With PBEsol ΔSCF on r2SCAN+rVV10 geometries, we obtain for a Si atom (in C3H9Si; bonded to 3 C, and to O of the surface) of the adsorbed product of the step SiMe3(NMe2) → SiMe3* + NMe2* on Mo(110)-(2×1)-O (θ = 1/2, 3-fold hollow sites) (at a coverage of 0.89/nm²) (remark: not checked against measurements; the product may have lower forms) a core-level Si 2p3/2 binding-energy shift (relative to Si bonded to N and 3 C in gaseous SiMe3(NMe2), after adding the adsorbate-free surface's work function) of 0.27 eV. With PBEsol, we obtain for La,Al-codoped m-HfO2 (P21/c), 3.12% La and 3.12% Al per cation site, compensating V_O on 1.56% of O sites (relaxed lattice parameters and positions (zero stress), one Hf30LaAlO63 SQS, no configurational averaging) (remark: not checked against measurements) an energy above the polar orthorhombic phase (Pca2_1) of -42.3 meV per formula unit. With ωB97X-D3(BJ), we obtain for gaseous C4H2⁻ (doublet, anion of: butadiyne) (remark: the ion is at best metastable) a Hirshfeld partial charge of each CH moiety of -0.33 e, a Hirshfeld charge on each C atom that bears no H of -0.17 e, a Hirshfeld spin population per CH group of 0.38 and a Hirshfeld spin population on each C atom that bears no H of 0.12. With LAK + Boltzmann transport with a constant relaxation time, we obtain for Rh3Pb2S2 (space group R-3m) (r2SCAN structure) (remark: the same calculation in r2SCAN missed its lab check on Hall coefficients for a constant mean free path) a low-field ordinary Hall constant at 295 K for a field applied along the a direction (positive if hole-like) of -4.72 ×10⁻¹⁰ m³/C, an ordinary Hall coefficient R0 in the low-field limit (T = 295 K, H ∥ c, negative for electrons) of 1.12 ×10⁻¹⁰ m³/C and an ordinary Hall effect (OHE) coefficient averaged over orientations at 295 K (weak field, negative for electrons) of -2.77 ×10⁻¹⁰ m³/C.